Calculated properties

Q: What does r2SCAN ΔSCF on r2SCAN+rVV10 geometries give for a Si atom (bonded to 4 H) of intact adsorbed SiH4 on Mo(110) with half a monolayer of O adsorbed at three-fold hollows in a (2×1) pattern (at a coverage of 0.89/nm²) (remark: not checked against measurements; at best metastable, as a reacted form is lower)?
A: The Si 2p3/2 CLS relative to Si coordinated to 4 H in an isolated SiH₄ molecule, with the pre-adsorption surface work function added is -1.57 eV, the initial-state (IS) shift of the Si 2p3/2 core-electron binding energy from that of Si attached to 4 H in gaseous SiH₄, corrected by adding the adsorbate-free surface's work function is 1.34 eV and the core-hole screening part of ΔEB(Si 2p3/2) relative to Si coordinated by 4 H in SiH₄(g), with the adsorbate-free work function Φ added is -2.91 eV.

Task: estimate the r2SCAN-D4//ωB97X-D3(BJ) result for the gas-phase dissociative ionization e⁻ + BHCl2 → BCl2⁺ + H + 2 e⁻ (remark: not checked against measurements).
Answer: thermochemical threshold Eth(0 K) 11.69 eV

Task: estimate the r2SCAN ΔSCF on r2SCAN+rVV10 geometries result for a C atom (bonded to H, C and S; one of 2 alike) of intact adsorbed thiophene on hydroxylated m-HfO₂(1̄11) slab with 2.3 singly coordinated and 2.3 bridge-bonded OH groups per nm² of surface (at a coverage of 0.76/nm²) (remark: not checked against measurements).
Answer: core-level C 1s binding-energy shift (relative to C bonded to H, C and S in gaseous thiophene) -0.66 eV, initial-state part of the C 1s shift (relative to C bonded to H, C and S in gaseous thiophene) 0.57 eV and final-state (screening) part of the C 1s shift (relative to C bonded to H, C and S in gaseous thiophene) -1.23 eV

Q: What does PBE0-D3(BJ)/SMD//B3LYP-D4 with no outer waters give for the aqueous conversion of [Zr(H2PO4)(OH)(H2O)6]²⁺ (dodecahedral, singlet, ligand bound by 1 phosphoryl O, protonated at phosphoryl O ×2) to [Zr(H2PO4)(OH)(H2O)5]²⁺ (pentagonal bipyramidal, singlet, ligand bound by 1 phosphoryl O, protonated at phosphoryl O ×2) (balanced by liquid water; ligand, in any protonation state: phosphate) (remark: not checked against measurements)?
A: The ΔG⦵ at 25 °C is -3.7 kJ mol⁻¹.

Q: What does HSE06 (relaxed in HSE06) give for a single F-for-O substitution in an amorphous InGaZnO₄ model obtained by cooling at 3 K ps⁻¹ (original local environment of the O site: 1 Ga at 1.88 Å, 2 Zn at 2.02 and 2.10 Å, 1 In at 2.29 Å) (remark: a learned potential made the glass; not checked against measurements; one site in one model)?
A: The energy of the oxygen vacancy filling reaction with half a molecule of F₂ (defect charge 0 unfilled and +1 filled, Fermi level at the conduction band minimum, negative if favoured) is -4.68 eV and the energy of the oxygen vacancy filling reaction with half a molecule of F₂ (defect charge +2 unfilled and +1 filled, Fermi level at the conduction band minimum, negative if favoured) is -4.36 eV.

Q: What does r2SCAN with spin–orbit coupling give for cubic CsHgCl3 in Pm-3m (r2SCAN structure) (remark: without dispersion, so weakly bound layers or chains may lie too far apart; its Fermi surface is small, so slight doping could change this greatly; it has a gap, or nearly one, in some functional, so may be no metal)?
A: The ballistic-limit conductance per cross-sectional area, current crossing the (001) plane is 0.0122 ×10¹⁵ S/m², the ballistic-limit conductance per cross-sectional area, current crossing the (110) plane is 0.0134 ×10¹⁵ S/m² and the ballistic-limit conductance per cross-sectional area, current crossing the (111) plane is 0.0135 ×10¹⁵ S/m².

Task: estimate the B2GP-PLYP-D3(BJ)//ωB97X-D3(BJ) result for the gas-phase dissociative ionization e⁻ + MgCl(OEt) → Mg(OEt) + Cl⁺ + 2 e⁻ (remark: not checked against measurements).
Answer: thermochemical threshold Eth(0 K) 17.61 eV

Q: What does PBEsol give for antipolar orthorhombic (Pbca) ZrO2 with Si on 6.25% of the cation sites, with the dopants filling adjacent cation planes in turn, normal to the polar phase's b axis (stress-free, Zr30Si2O64 cell) (remark: not checked against measurements)?
A: The minimum pseudocubic lattice parameter is 5.009 angstrom, the intermediate-length cell edge in the pseudocubic setting is 5.065 angstrom and the longest cell edge in the pseudocubic setting is 5.211 angstrom.

Task: estimate the RPBE result for W at the Σ5 (210)[001] symmetric tilt grain boundary in fcc Cu (one solute atom per 0.86 nm²) (remark: only its sign in r2SCAN was checked against measurements).
Answer: Rice-Wang strengthening energy per solute atom (positive = strengthening, negative = embrittling), solute in its most stable site on either fracture surface -0.24 eV

Q: What does rev-vdW-DF2 give for the band of the O-H stretch of hydrogen-bonded OH bonded to Si (the lower in wavenumber of 2 such; one mode per cell) at the reacting site before the step O-H* + SiH3(NiPr2) → O-SiH3* + HNiPr2 on amorphous SiO₂ surface with 4.1 OH groups per nm² (cell area 1.5 nm²) (remark: one small patch, and a learned potential made the glass)?
A: The average length of the stretching bonds is 0.985 angstrom.

Q: What does r2SCAN+rVV10 give for one CH4 molecule in silicon oxycarbide (amorphous, 9 at% C, 0 at% H, model formula Si₄₂C₁₀O₆₄) (energetically preferred site in one glass model, centered 3.35 Å from the nearest atom of the unperturbed network, closest approach H–O at 3.01 Å) (remark: not checked against measurements; the glass is a bond-switching model)?
A: The insertion energy (from the gas phase, negative when bound) is -0.34 eV and the ZPE correction to E_sol is 0.03 eV.

Q: What does HSE06-D3(BJ)//r2SCAN+rVV10 give for the reaction SiH3Me → SiH2Me* + H* (opening one of the surface's Si-Si bonds; SiH3Me = methylsilane) on Si(100)-(2×1), with one H on each dimer atom (1.18 nm² cell) (remark: not checked against measurements)?
A: The ΔE_rxn (separated reactants → adsorbed products) is -0.38 eV.

Q: What does HSE06 on r2SCAN geometries give for an O atom (bonded to 1 In, 1 Ga and 1 Zn at 1.83 to 2.22 Å) in amorphous In-Ga-Zn oxide (In:Ga:Zn = 1:1:4) (defect-free, quenched sample 4) (remark: such values missed their lab check; a learned potential made the glass)?
A: The oxygen-17 quadrupolar coupling C_Q is 5.08 MHz.

Q: What does r2SCAN give for a Ga atom (bonded to 4 O; 2.65 Å from the defect) at interstitial H (charge +1; as a hydroxyl; nearest metals Ga at 2.4 Å, Ga at 2.4 Å, Zn at 2.4 Å, Ga at 2.7 Å and Zn at 2.8 Å) in amorphous 1:2:1 indium-gallium-zinc oxide (remark: such values missed their lab check; a learned potential made the glass)?
A: The gallium-71 quadrupolar coupling C_Q is 16.3 MHz and the asymmetry parameter η of the electric field gradient tensor is 0.74.

Task: estimate the harmonic transition-state theory on rev-vdW-DF2 result for cyclo[CCHCHCHCH](ads) → cyclo[CCCHCHCH](ads) + H(ads) over Al-terminated Al₃Ti (110) (remark: this method missed its lab check on barriers).
Answer: log10 k_fwd (s⁻¹) at 200 °C 4.7, log10 k_fwd (s⁻¹) at 300 °C 6.1, log10 k_fwd (s⁻¹) at 400 °C 7.1 and lg(k_rev/s⁻¹) at 300 °C, site-normalised, unit coverages 4.2

Task: estimate the scalar-relativistic r2SCAN result for the I–Hf pair (neutral atoms, isolated) (interaction energy as a fraction of the bare internuclear repulsion, lowest state identified) (remark: not checked against measurements; lacks spin-orbit coupling, which matters here).
Answer: screening function χ at an internuclear separation of 1.8 Å 0.000334, screening function χ at an internuclear separation of 2 Å 8e-05, screening function χ at an internuclear separation of 2.2 Å -6.2e-05 and screening function χ at an internuclear separation of 2.4 Å -0.000137